compound & symmetry & system & functional & remark & substitution energy [eV] \\
\hline
Sc4Sr3O9 & R3 & Y_Sr (site 3 of 3), site fraction 1/6 & r2SCAN+D3(BJ)-ATM & - & 0.26 \\
AuZr2Ge2 & P4/mbm & Hf_Zr, site fraction 1/12 & PET-MAD-S 1.6 (machine-learned potential) & - & 0.46 \\
cryolite-type ScNa3F6 & - & Cd_Sc, site fraction 1/4 & DFT-r2SCAN & - & 10.44 \\
Pt4La3 & R-3 & Lu_La, site fraction 1/12 & DFT-HSE06 & doubtful: it includes the strain energy of another functional's geometry & -0.06 \\
Y3C & Immm & Ca_Y (site 1 of 2), site fraction 1/27 & DFT-HSE06 & - & 0.58 \\
ZnHgCd2Se4 & Amm2 & Al_Cd, site fraction 1/8 & optPBE-vdW & doubtful: it includes the strain energy of another functional's geometry & -0.29 \\
V3CaSb4 & Fmmm & Ge_Sb (6-fold site), site fraction 1/16 & DFT-HSE06 & - & -0.76 \\
CaY2ZrAs4 & P2/m & Na substituting for Ca, 1 in 4 & DFT-PBEsol & - & 2.54 \\
B3 BeSe & - & I_Se, site fraction 1/27 & BEEF-vdW & doubtful & 3.05 \\
MgCd3Te4 & Amm2 & S substituting for Te (next to 2 Cd and 2 Mg), 1 in 16 & MACE-MPA-0 (machine-learned potential) & - & -0.46 \\
TaRb2F2Br4 & C2/m & Se_Br (site 2 of 2), site fraction 1/16 & DFT-HSE06 & - & 0.14 \\
RhAs3 & Im-3 & Ru_Rh, site fraction 1/8 & DFT-HSE06 & doubtful: it includes the strain energy of another functional's geometry & 0.80 \\
Sr2Pt3ZnGe4 & C222 & Si substituting for Ge (site 3 of 3), 1 in 12 & BEEF-vdW & doubtful: it includes the strain energy of another functional's geometry & -0.19 \\
Sn2Zn & Fm-3m & Hg_Zn, site fraction 1/8 & DFT-HSE06 & - & 0.21 \\
Al3MoSc2 & R-3m & Hf_Sc, site fraction 1/16 & r2SCAN+D3(BJ)-ATM & - & 0.03 \\
ZnInGa3 & P1 & Cd substituting for Zn, 1 in 5 & DFT-HSE06 & doubtful: it includes the strain energy of another functional's geometry & 0.17 \\